Within DFT (r2SCAN), Bi2Hf2Ni4Sb2Zr (space group I-42m, tetragonal) (absolute temperature 300 K) is found to have a frequency at which the normalised accumulated lattice thermal conductivity reaches 50% of 44 1/cm and a frequency at which the normalised accumulated lattice thermal conductivity reaches 90% of 110 1/cm.
GaSiO3 (space group P-31m) (at 300 K) was studied in DFT (r2SCAN), where its frequency at which the normalised accumulated lattice thermal conductivity reaches 50% equals 76 1/cm and its frequency at which the normalised accumulated lattice thermal conductivity reaches 90% equals 157 1/cm.
Within DFT (r2SCAN), anti-NiAs-type niobium mononitride (absolute temperature 300 K) is found to have a frequency at which the normalised accumulated lattice thermal conductivity reaches 50% of 182 1/cm and a frequency at which the normalised accumulated lattice thermal conductivity reaches 90% of 234 1/cm.
Within DFT (r2SCAN), rhombohedral Ca3SiO5 (space group R3m) (at 600 K) is found to have a frequency at which the normalised accumulated lattice thermal conductivity reaches 50% of 83 1/cm and a frequency at which the normalised accumulated lattice thermal conductivity reaches 90% of 167 1/cm.